First-principles data

L12 Ni$_{3}$Ge(111) (10.2 Å film) was studied in r²SCAN, where its mean nearest-neighbour distance equals 2.473 Å, its separation of the film's two opposite outermost atomic planes equals 8.296 Å and its min. internuclear distance equals 2.461 Å.

Ag1 Rh1 Sr4(001) (space group C2/c) (11.5 Å film) was studied in r²SCAN, where its mean nearest-neighbour distance equals 3.015 Å, its separation of the film's two opposite outermost atomic planes equals 10.59 Å and its min. internuclear distance equals 2.708 Å.

Within GGA-PBEsol, a thin (110)-oriented layer of Ag4 Au1 (about 9 Å thick ({210} on the underlying cubic axes), with In for the outermost Ag) is found to have a mean nearest-neighbour distance of 2.842 Å, a distance between the outermost atomic planes of 8.268 Å and a shortest interatomic distance between a substituted site and the remainder of the film of 2.844 Å.

Within HSE06+D3, a sheet of Sb2SeTe2 (space group P2/m) (2 layers) is found to have a mean nearest-neighbour distance of 2.880 Å, a distance between the outermost atomic planes of 17.69 Å and an average interlayer spacing of 10.21 Å.

Pt3 Se1 Te5(10$\bar{1}$0) (space group P31m) (6.0 Å film) was studied in r²SCAN, where its mean nearest-neighbour distance equals 2.567 Å, its separation of the film's two opposite outermost atomic planes equals 3.866 Å and its min. internuclear distance equals 2.507 Å.

The (101) surface of UBi2 (space group P4/nmm) (7.9 Å film) was studied in GGA-PBEsol (remark: not the ground state; doubtful), where its mean nearest-neighbour distance equals 3.099 Å, its separation of the film's two opposite outermost atomic planes equals 6.795 Å and its min. internuclear distance equals 3.042 Å.

Within r²SCAN, the (100) surface of VRh4Pt4 (space group I4/mmm) (8.1 Å film) is found to have a mean nearest-neighbour distance of 2.598 Å, a separation of the film's two opposite outermost atomic planes of 6.682 Å and a min. internuclear distance of 2.525 Å.

A sheet of Sn3Ge3S4Se8 was studied in GGA-PBEsol, where its mean nearest-neighbour distance equals 2.512 Å, its distance between the outermost atomic planes equals 3.202 Å, its lattice constant a equals 7.283 Å, its unit-cell parameter b equals 9.598 Å, its mean interatomic distance between tin and its 6 nearest neighbouring atoms equals 2.639 Å and its mean interatomic distance between germanium and its 6 nearest neighbouring atoms equals 2.530 Å.

Within r²SCAN, Cu1 Ga2 Sc2(010) (space group C2/m) (6.2 Å film) is found to have a mean nearest-neighbour distance of 2.587 Å, a separation of the film's two opposite outermost atomic planes of 4.563 Å and a min. internuclear distance of 2.353 Å.

A two-dimensional structure of Al1 Mn1 Te4 (space group P2/m) (2 layers) was studied in r²SCAN+rVV10, where its mean nearest-neighbour distance equals 2.711 Å, its distance between the outermost atomic planes equals 9.262 Å and its average interlayer spacing equals 6.075 Å.

orthorhombic antiperovskite Ba$_{3}$GeO(100) (7.5 Å film) was studied in r²SCAN, where its mean nearest-neighbour distance equals 2.729 Å, its separation of the film's two opposite outermost atomic planes equals 6.476 Å and its min. internuclear distance equals 2.463 Å.

Au4 Bi2 Ge1(010) (space group P2$_{1}$/m) (9.2 Å film) was studied in GGA-PBEsol, where its mean nearest-neighbour distance equals 2.639 Å, its separation of the film's two opposite outermost atomic planes equals 8.037 Å and its min. internuclear distance equals 2.522 Å.

Within r²SCAN, C4 Nb1 Si2 W1(11$\bar{2}$0) (space group P3m1) (6.3 Å film) is found to have a mean nearest-neighbour distance of 1.886 Å, a separation of the film's two opposite outermost atomic planes of 5.094 Å and a min. internuclear distance of 1.763 Å.

Within r²SCAN+D3(BJ), a two-dimensional structure of B2 O6 U1 (space group C2/c) (2 layers) is found to have a mean nearest-neighbour distance of 1.482 Å, a distance between the outermost atomic planes of 7.843 Å and an average interlayer spacing of 4.378 Å.

Al4 Hf1 Ir5(110) (space group P4/mmm) (4.2 Å film) was studied in r²SCAN, where its mean nearest-neighbour distance equals 2.606 Å, its separation of the film's two opposite outermost atomic planes equals 2.429 Å and its min. internuclear distance equals 2.577 Å.

The (001) surface of Cr4Fe (space group C2/m) (9.5 Å film) was studied in GGA-PBEsol, where its mean nearest-neighbour distance equals 2.275 Å, its separation of the film's two opposite outermost atomic planes equals 8.589 Å and its min. internuclear distance equals 2.125 Å.

Ge1 Pd5(110) (space group C2/m) (13.3 Å film) was studied in r²SCAN, where its mean nearest-neighbour distance equals 2.484 Å, its separation of the film's two opposite outermost atomic planes equals 11.56 Å and its min. internuclear distance equals 2.408 Å.

Cu2 Fe1 Ni1(110) (space group P4mm) (7.1 Å film) was studied in r²SCAN, where its mean nearest-neighbour distance equals 2.446 Å, its separation of the film's two opposite outermost atomic planes equals 5.341 Å and its min. internuclear distance equals 2.398 Å.

Within GGA-PBEsol, In1 Sn4 Sr1(010) (space group Immm) (7.0 Å film) is found to have a mean nearest-neighbour distance of 3.036 Å, a separation of the film's two opposite outermost atomic planes of 6.372 Å and a min. internuclear distance of 2.944 Å.

Mo4 Nb5(100) (space group I4/mmm) (14.4 Å film) was studied in r²SCAN, where its mean nearest-neighbour distance equals 2.708 Å, its separation of the film's two opposite outermost atomic planes equals 13.14 Å and its min. internuclear distance equals 2.545 Å.

Within GGA-PBEsol, Nd2 O2 S1(10$\bar{1}$1) (space group P$\bar{3}$m1) (9.0 Å film) is found to have a mean nearest-neighbour distance of 2.333 Å, a separation of the film's two opposite outermost atomic planes of 7.848 Å and a min. internuclear distance of 2.131 Å.

Within HSE06, the (010) surface of Na3LiWO5 (space group P-1) (11.4 Å film) is found to have a mean nearest-neighbour distance of 1.982 Å, a separation of the film's two opposite outermost atomic planes of 10.55 Å and a min. internuclear distance of 1.792 Å.

MnP-type PdGe(110) (7.6 Å film) was studied in r²SCAN, where its mean nearest-neighbour distance equals 2.451 Å, its separation of the film's two opposite outermost atomic planes equals 6.687 Å and its min. internuclear distance equals 2.398 Å.

The (001) surface of RuRh5Al6 (space group Immm) (12.6 Å film) was studied in r²SCAN, where its mean nearest-neighbour distance equals 2.539 Å, its separation of the film's two opposite outermost atomic planes equals 10.53 Å and its min. internuclear distance equals 2.503 Å.